1. CFeY (Imma, #74): r2SCAN Curie-Weiss temperature θ$_{CW}$ -1420 K
2. monolayer SnSe stacked on monolayer BiBrTe: HSE06 with a spin-orbit shift (remark: unreliable, as it has next to no gap) calculated band gap of BiBrTe 1.226 eV, calculated band gap of SnSe 1.510 eV
3. CuNi$_8$Pt$_2$ (C2/m, #12): r2SCAN with spin–orbit coupling local orbital moment on Pt with [0.57 0 1] as the spin quantisation axis 0.084 Bohr magnetons, local orbital moment on Cu with [0.57 0 1] as the spin quantisation axis 0.004 Bohr magnetons, local orbital moment on Pt with [−0.28 0 1] as the spin quantisation axis 0.102 Bohr magnetons, local orbital moment on Cu with [−0.28 0 1] as the spin quantisation axis 0.003 Bohr magnetons
4. Ge$_5$La$_5$Pt$_2$ (C2/m, #12): r2SCAN principal component of the electric field gradient at the platinum site 47.5 ×10²¹ V/m², asymmetry parameter of the electric field gradient at Pt 0.09
5. In$_2$Pd$_8$Pt (C2/m, #12): r2SCAN principal component of the electric field gradient at the platinum site -4.01 ×10²¹ V/m², asymmetry parameter of the electric field gradient at Pt 0.26
6. orthorhombic zinc monoantimonide: revTPSS formation enthalpy 0.0 eV atom⁻¹ [experiment: formation enthalpy = -3.6 kcal/mol (298 K)]
7. CuScZr$_4$ (P4/mmm, #123): r2SCAN interstitial electron count per f.u. 0.24
8. Cu$_4$MnZn (P4/mmm, #123): r2SCAN with spin–orbit coupling magneto-crystalline anisotropy energy density K$_{MCA}$ -0.43 MJ/m³, MAE -0.20 meV per magnetic atom
9. FeOF (P21/c): r2SCAN with spin–orbit coupling local orbital moment on Fe with [1 0 0.30] as the spin quantisation axis 0.017 Bohr magnetons, Fe orbital moment for magnetization along the b axis 0.016 Bohr magnetons
10. Sb (0001)–BaO-terminated BaZrO$_3$ (001) (cubic perovskite type) interface: r2SCAN+rVV10 (remark: this method failed a lab check: a work of adhesion's change between two substrates) Young contact angle θ$_Y$ 73 °
11. Hf3MnCo2 (P4/mmm): r2SCAN with spin–orbit coupling Mn orbital moment for magnetization along the a axis 0.001 Bohr magnetons, Co orbital moment for magnetization along the a axis 0.059 Bohr magnetons
12. B$_2$CoO$_6$Sr$_2$ (C2/m, #12), at T = 300 K: r2SCAN+U frequency ω at which the normalized cumulative κ$_L$ reaches 50% 71 cm^-1, frequency ω at which the normalized cumulative κ$_L$ reaches 90% 227 cm^-1
13. VMnCo2 (P4/mmm): r2SCAN with spin–orbit coupling Mn orbital moment for magnetization along the c axis 0.016 Bohr magnetons, Mn orbital moment for magnetization along the a axis 0.018 Bohr magnetons
14. Au2O(SeO3)2 (Pba2), interstitial Cu, in equilibrium with the phases into which the crystal would decompose: r2SCAN+rVV10 with HSE06 band edges (remark: further charges may be stable) formation energy (charge +1, Fermi level at VBM) 0.21 eV
15. monoclinic rubidium tantalate, Hf-on-Ta substitution, Wyckoff site 4h, x = 0, y = 0.19, z = 0.5, growth conditions giving the lowest defect formation energy: r2SCAN with HSE06 band edges defect formation enthalpy with the Fermi energy at midgap 0.07 eV
16. cadmium tetraiodomercurate (P-4m2, #115): r2SCAN+rVV10 principal component of the electric field gradient at the mercury site -3.51 ×10²¹ V/m², asymmetry parameter of the electric field gradient at Hg 0.00, Hg quadrupolar coupling magnitude 32.9 MHz, highest pure quadrupole resonance frequency of mercury 16.4 MHz
17. GeNiPt$_2$ (P4/mmm, #123): r2SCAN with spin–orbit coupling Ni orbital moment for magnetization along the c axis -0.007 Bohr magnetons, Ni orbital moment for magnetization along the a axis 0.018 Bohr magnetons
18. Bi12TiO20 (I23), Al on Ti's site, in the growth that favours it most: r2SCAN with HSE06 band edges formation energy (charge 0, Fermi level at VBM) 1.51 eV
19. Ag$_6$Ca$_2$Sr (P6/mmm, #191): r2SCAN visible light transmittance of a 10 nm film 35 %
20. YOF (P21/c), O on F's site, in the growth that favours it most: r2SCAN with HSE06 band edges defect formation enthalpy with the Fermi energy at midgap -0.36 eV
21. CsK2IrO4 (I4/mmm): r2SCAN asymmetry parameter of the electric field gradient at O 0.53
22. Bi$_2$In$_4$S$_9$ (001)/Ga$_2$AsP (100) [zincblende (110)] heterointerface: r2SCAN+rVV10 with HSE06 band edges (remark: this method missed its lab check) conduction-band offset (Bi$_2$In$_4$S$_9$ minus Ga$_2$AsP) -0.57 eV
23. TaTe$_5$ (Cmcm, #63): r2SCAN+rVV10 elastic tensor component C$_{12}$ -0.3 GPa
24. Cl$_{18}$Ta$_6$Y (R-3, #148): r2SCAN+rVV10 d$_{NN}$(Ta–Cl) 2.44 Å, d$_{NN}$(Y–Cl) 2.64 Å